| crystal | space group | theory | remark | energy of formation [eV/atom] |
|---|---|---|---|---|
| Ge3S2Se4 | No. 156 | r²SCAN+D3(BJ) | - | -0.22 |
| Ge3In2S6 | No. 160 | DFT (LDA) | doubtful: it includes the strain energy of another functional's geometry | -0.44 |
| BaGeO | No. 166 | DFT (LDA) | - | -1.73 |
| VIrCo | No. 194 | DFT-PBEsol | - | -0.40 |
| ordered SnS0.5Te1.5 | No. 8 | HSE06+D3(BJ) | - | -0.14 |
| GaAl2BN4 | No. 160 | optB86b-vdW | doubtful: it includes the strain energy of another functional's geometry | -1.05 |
| Ga4SbP3 | P-43m | DFT (LDA) | - | -0.28 |
| Al7PAs4Sb2 | R3m | DFT-PBEsol | - | -0.33 |
| Y3SnSb4 | Pm-3m | vdW-DF2 | - | -0.79 |
| NbRh3Ge2 | No. 123 | DFT-r2SCAN | - | -0.39 |
| In2BiPO8 | No. 71 | DFT-r2SCAN | - | -1.48 |
| Cd6TeS4Se | No. 8 | DFT-r2SCAN | - | -0.76 |